With GW (G0W0 from PBE), we obtain for B3 BeTe a calculated band gap of 2.69 eV. Measurements on it find a band gap of 2.8 eV.
With r2SCAN+D4, we obtain for the neutral point defect Se_Te (next to 1 Se and 1 Te) in TeSe [P2, no. 3] (24-atom cell, Se-rich) (remark: doubtful: it includes the strain energy of another functional's geometry) an E_f of -0.03 eV.